Computed values

Task: estimate the SevenNet-0 (machine-learned potential) result for Ti4Co3Ni5Sn4 (space group P-43m).
Answer: formation energy from the elements -0.43 eV atom⁻¹